First-principles data

1. tetragonal W3B2 (No. 127): r2SCAN meta-GGA B0 350 GPa